crystal  space group  theory  magnetic moment [μB per atom]
Na3AgCu4O8  Pmm2  r²SCAN+U  0.0